Computed values

Within MACE-MPA-0 (machine-learned potential), BaSr₂Ti₃O₉ (barium strontium titanium oxide) [No. 164] is found to have a softest optical mode frequency at q = 0 (negative if unstable) of -161.5 cm^-1.

Within GGA-PBE, ZrTa₅CN₅ [No. 156] is found to have a near-Fermi-level density of states (DOS, window half-width ≈ 0.4 eV) of 0.256 states/eV per atom.

Within GGA-PBEsol, Rh2O3(II)-type In₂O₃ is found to have an energy difference ΔE with respect to the Ia3̄ phase of 39.03 meV per atom.

Within LDA, Ge₂O₃ [No. 63] is found to have an atomic volume of 11 Å³/atom.

theta-Al₂O₃ was studied in revPBE, where its computed band gap equals 4.6 eV. In experiments on Al2O3 (C2/m), the band gap is 7.4 eV (θ).

Sn₂Ge₂SeTe₃ [No. 8] (uniaxial [001] strain of +1.6%) was studied in GGA-PBE (remark: doubtful), where its hole effective mass (harmonic mean over directions) equals 0.100 m_e.

Within GGA-PBE, Pd2GeBi [Cm] (+1% uniaxial strain along [100], other dimensions held) is found to have a near-Fermi-level density of states (DOS, window half-width ≈ 0.2 eV) of 0.360 states/eV per atom, an elastic strain energy of 0.460 meV per atom and an axial stress under uniaxial loading (tensile positive) of 1.172 GPa.

La2LuCr3O9 [P63cm] was studied in PBE+U, where its atomic volume equals 14 Å³/atom.

Within rSCAN, ScNbO₄ (scandium niobium oxide) [No. 115] is found to have a hole effective mass (harmonic mean over directions) of 1.305 m_e.

Within GFN1-xTB (tight binding), InGa₂P₃ (indium gallium phosphide) [No. 8] (uniaxial [100] strain of +2.25%) is found to have an elastic strain energy of 3.390 meV per atom and an axial stress under uniaxial loading (tensile positive) of 2.065 GPa.

CdCu₅O₆ (cadmium copper oxide) [No. 8] was studied in GGA-PBEsol, where its crystallographic density Dx equals 6.277 g/cm3, its mean NN distance equals 1.939 Å, its unit-cell parameter a equals 12.08 Å, its b-axis length equals 3.342 Å, its c lattice constant equals 7.273 Å and its lattice parameter β (conventional cell) equals 108.5 deg.

AlBAs₂ [No. 12] was studied in rVV10, where its formation energy from the elements equals 0.0 eV per atom.

TiWSn6 [C2/m] was studied in GGA-PBE, where its net magnetic moment μ equals 0.1 μB per atom.

Within GGA-PBEsol, ordered In₀.₇₅Ga₀.₂₅N [No. 6] (uniaxial [010] strain of -0.8%) is found to have a unit-cell parameter a of 5.597 Å, a b-axis length of 3.412 Å, a c lattice constant of 6.009 Å, a crystallographic density Dx of 6.803 g/cm3, a mean NN distance of 2.048 Å and a distance from indium to the closest atom in its first coordination shell of 2.119 Å.

Within rev-vdW-DF2, ZnMnO₂ (zinc manganese oxide) [No. 99] is found to have a crystallographic density Dx of 5.323 g/cm3, a mean NN distance of 1.982 Å, a unit-cell parameter a of 3.876 Å, a c lattice constant of 3.163 Å and a mean distance d_avg of the 4 nearest atoms from the Mn site of 1.946 Å.

Within LDA, ordered Sn₀.₅Ge₀.₅O₂ [No. 14] (remark: doubtful: it includes the strain energy of another functional's geometry) is found to have a formation energy from the elements of -2.0 eV per atom.

Within LDA, CdSn₃S₄ (cadmium tin sulfide) [No. 99] (external pressure of 6 GPa) is found to have an atomic volume of 20 Å³/atom.

Within GGA-PBE, MgZn₆Se₇ (magnesium zinc selenide) [No. 160] (+0.8% (0001) biaxial strain) is found to have a relative change in the (0001) interplanar spacing of -0.492 %.

ordered Ta₀.₅Nb₀.₅Ru [No. 123] (+3% (100) biaxial strain) was studied in GGA-PBE (remark: doubtful), where its ⟨vF⟩ equals 3.763 10⁵ m/s.

Within GFN1-xTB (tight binding), ordered Sn₀.₁₂₅Ge₀.₆₂₅Si₀.₂₅ [No. 156] (20% unlike-species pairs, P3m1 ordering) is found to have an atomic volume of 25 Å³/atom.

ordered Sc₀.₅Al₀.₅N [No. 33] (-0.75% (100) biaxial strain) was studied in HSE, where its computed direct band gap equals 3.731 eV.

HfZr₅N₆ (hafnium zirconium nitride) [No. 10] (+2.4% (001) biaxial strain) was studied in GGA-PBEsol, where its maximum first-shell Zr–neighbour separation r_max equals 2.325 Å and its relative change in the (001) interplanar spacing equals -1.948 %.

CuZr intermetallic [No. 221] (+1% (111) biaxial strain) was studied in PET-MAD-S 1.6 (machine-learned potential), where its atomic volume equals 17 Å³/atom.

Within GGA-PBE, ordered Ge₀.₂₅Si₀.₇₅O₂ [No. 143] is found to have a hole effective mass (harmonic mean over directions) of 1.932 m_e.